With r²SCAN, we obtain for monoclinic Pd2InAl (P21, #4) an EFG V_zz (In) of -8.10 ×10²¹ V/m², a quadrupole asymmetry parameter for indium of 0.21, an In quadrupolar coupling magnitude of 151 MHz, a highest NQR transition frequency for In of 25.1 MHz, an EFG V_zz (Al) of -2.24 ×10²¹ V/m² and a quadrupole asymmetry parameter for aluminum of 0.29.
Calculations on tetragonal Zn2SiO4 (zinc silicate) (I-42d, #122) with r²SCAN yield a 3d orbital population per Zn atom (occupied states) of 9.9, a zinc 3d band centre (filled states only, valence band top at zero) of -3.99 eV, a 3p orbital population per Si atom (occupied states) of 0.9, a silicon 3p band centre (filled states only, valence band top at zero) of -4.32 eV, a 2p orbital population per O atom (occupied states) of 5.3 and an oxygen 2p band centre (filled states only, valence band top at zero) of -2.83 eV.
Calculations on tetragonal FePd4Zn3 (P4/mmm, #123) with r²SCAN yield a total magnetic moment per atom of 0.0 μB/atom.
Calculations on monoclinic Hf2Ta2C3 (C2/m, #12) with r²SCAN yield an absorptive part of the interband relative permittivity at 0.5 eV of 52, an absorptive part of the interband relative permittivity at 0.75 eV of 45, an absorptive part of the interband relative permittivity at 1 eV of 33, an absorptive part of the interband relative permittivity at 1.25 eV of 27, an absorptive part of the interband relative permittivity at 1.5 eV of 23 and an absorptive part of the interband relative permittivity at 2 eV of 16.
With r²SCAN, we obtain for TiTaW (P3m1) a compression modulus of 201 GPa.
Calculations on orthorhombic WMo (Imma, #74) with r²SCAN yield a Drude plasma energy ħΩ_p of 7.43 eV, an rms band velocity at the Fermi level of 8.59 ×10⁵ m/s, a ρ_0 × λ of 8.11 ×10⁻¹⁶ Ω m², a lowest plasma frequency ω_p of 7.31 eV, a largest principal value of ω_p of 7.56 eV and a ρλ product along the best axis of 8.10 ×10⁻¹⁶ Ω m².
Calculations on Na5AmO6 (C2/m) with r²SCAN yield an E_f of -1.9 eV atom⁻¹.
Calculations on Sn3GeSe4 (Pmn21) with HSE06 yield a calculated VBM–CBM gap of 0.5 eV.
With r²SCAN, we obtain for orthorhombic Pd6Au5Sb (Immm, #71) a Drude plasma energy ħΩ_p of 5.00 eV, an rms band velocity at the Fermi level of 7.60 ×10⁵ m/s, a ρ_0 × λ of 15.7 ×10⁻¹⁶ Ω m², a lowest plasma frequency ω_p of 4.65 eV, a largest principal value of ω_p of 5.56 eV and a ρλ product along the best axis of 13.3 ×10⁻¹⁶ Ω m².
With r²SCAN, we obtain for tetragonal Pt5Cu4Zn (P4/mmm, #123) a DOS at the Fermi level of 0.55 per eV per atom.
With HSE06, we obtain for trigonal LiMn2I6 (P-31m, #162) a calculated energy gap for one spin direction of 3.78 eV.
With r²SCAN, we obtain for tetragonal YPd5Al2 (I4/mmm, #139) an E_f of -1.0 eV atom⁻¹.
With r²SCAN, we obtain for BaCu4SbAs2 (P4/mmm) an E_f of -0.4 eV atom⁻¹.
With HSE06, we obtain for rhombohedral Ag7PdF12 (R-3, #148) a calculated VBM–CBM gap of 0.0 eV.
Calculations on tetragonal La2SnSi2 (P4/mbm, #127) with r²SCAN yield a Drude plasma energy ħΩ_p of 3.05 eV, an rms band velocity at the Fermi level of 4.26 ×10⁵ m/s, a ρ_0 × λ of 25.9 ×10⁻¹⁶ Ω m², a lowest plasma frequency ω_p of 2.91 eV, a largest principal value of ω_p of 3.11 eV and a ρλ product along the best axis of 21.7 ×10⁻¹⁶ Ω m².
With r²SCAN+rVV10, we obtain for hexagonal Y6AlTe2 (P-62m, #189) an EFG V_zz (Al) of -2.48 ×10²¹ V/m², a quadrupole asymmetry parameter for aluminum of 0.00, an Al quadrupolar coupling magnitude of 8.80 MHz, a highest NQR transition frequency for Al of 2.64 MHz, an EFG V_zz (Te) of -3.08 ×10²¹ V/m² and a quadrupole asymmetry parameter for tellurium of 0.00.